DFT results

## V_O in a-In2O3, avg. over sites
HISS results
remark: a learned potential made the glass; leaves out levels buried in the valence band, so may be too shallow; some of its traps are shallow in r2SCAN, and may ionise in a larger cell
filled Kohn-Sham defect level relative to the conduction band minimum, charge 0: -1.06 eV

## hydrogen-occupied oxygen vacancy (one H) in a-In-Ga-Zn-O, metal atomic ratio In:Ga:Zn = 4:2:3, avg. over sites
HISS results
remark: a learned potential made the glass; not checked against measurements; leaves out levels buried in the valence band, so may be too shallow; some of its traps are shallow in r2SCAN, and may ionise in a larger cell
filled Kohn-Sham defect level relative to the conduction band minimum, charge -1: -1.31 eV

## an O vacancy in amorphous InGaZnO4 of low density (4.75 g/cm³), mean over 4 sites with 1 In + 1 Ga + 1 Zn around the O site
HSE results
remark: a learned potential made the glass; probably too shallow; leaves out levels buried in the valence band
filled Kohn-Sham defect level relative to the conduction band minimum, charge 0: -1.62 eV

## oxygen vacancy in amorphous indium–gallium–zinc oxide (In:Ga:Zn atomic ratio 5:1:6), avg. over sites
HSE results
remark: a learned potential made the glass; probably too shallow; leaves out levels buried in the valence band, so may be too shallow; some of its traps are shallow in r2SCAN, and may ionise in a larger cell
filled Kohn-Sham defect level relative to the conduction band minimum, charge 0: -0.99 eV

## hydrogen-occupied oxygen vacancy (one H) in a-In-Ga-Zn-O, metal atomic ratio In:Ga:Zn = 1:3:6, average of 3 sites, each surrounded by 2 Ga + 2 Zn
HSE results
remark: a learned potential made the glass; not checked against measurements; leaves out levels buried in the valence band; some of its traps are shallow in r2SCAN, and may ionise in a larger cell
filled Kohn-Sham defect level relative to the conduction band minimum, charge -1: -1.33 eV

## O-vacancy defect in an a-In-Ga-O film composition of In:Ga = 2:1 (atomic), avg. over sites
HISS results
remark: a learned potential made the glass; leaves out levels buried in the valence band, so may be too shallow; some of its traps are shallow in r2SCAN, and may ionise in a larger cell
filled Kohn-Sham defect level relative to the conduction band minimum, charge 0: -1.47 eV

## H_i in a-In-Zn-O (In:Zn = 5:1), avg. over sites
HSE06 (relaxed in HSE06) results
remark: a learned potential made the glass; not checked against measurements; leaves out levels buried in the valence band, so may be too shallow; some of its traps are shallow in r2SCAN, and may ionise in a larger cell
filled Kohn-Sham defect level relative to the conduction band minimum (charge -1, as a hydroxyl beside two trapped electrons): -0.66 eV

## substitutional H on an O site in amorphous indium gallium oxide (In/Ga = 1/2), average of 5 sites, each coordinated by 3 Ga
HSE results
remark: a learned potential made the glass; not checked against measurements; leaves out levels buried in the valence band; some of its traps are shallow in r2SCAN, and may ionise in a larger cell
filled Kohn-Sham defect level relative to the conduction band minimum, charge -1: -1.21 eV

## substitutional H on an O site in amorphous indium zinc oxide (In/Zn = 1/2), average of 6 sites, each surrounded by 2 In + 2 Zn
HSE results
remark: a learned potential made the glass; not checked against measurements; leaves out levels buried in the valence band; some of its traps are shallow in r2SCAN, and may ionise in a larger cell
filled Kohn-Sham defect level relative to the conduction band minimum, charge -1: -0.08 eV

## an O vacancy in amorphous In-Ga-Zn oxide (In:Ga:Zn = 3:2:1), mean over 3 sites with 1 In + 2 Ga around the O site
HSE results
remark: a learned potential made the glass; probably too shallow; leaves out levels buried in the valence band; some of its traps are shallow in r2SCAN, and may ionise in a larger cell
filled Kohn-Sham defect level relative to the conduction band minimum, charge 0: -1.27 eV

## hydrogen-occupied oxygen vacancy (one H) in a-In-Ga-Zn-O, metal atomic ratio In:Ga:Zn = 3:1:2, avg. over sites
HSE results
remark: a learned potential made the glass; not checked against measurements; leaves out levels buried in the valence band, so may be too shallow; some of its traps are shallow in r2SCAN, and may ionise in a larger cell
filled Kohn-Sham defect level relative to the conduction band minimum, charge -1: -0.58 eV

## substitutional H on an O site in amorphous indium zinc oxide (In/Zn = 2/1), average of 3 sites, each surrounded by 2 In + 2 Zn
HSE results
remark: a learned potential made the glass; not checked against measurements; leaves out levels buried in the valence band; some of its traps are shallow in r2SCAN, and may ionise in a larger cell
filled Kohn-Sham defect level relative to the conduction band minimum, charge -1: -0.36 eV